According to r²SCAN, intermetallic SrMg5Bi4 (#164) has an a of 4.740 angstrom and a unit-cell edge length c of 15.41 angstrom. According to LDA, a (311)-oriented simple cubic polonium surface (slab thickness = 6.0 Å) has a theoretical bandgap of 0.0 eV. Experimentally, bulk Po (Pm-3m) has a band gap of 0 eV (metallic, no gap).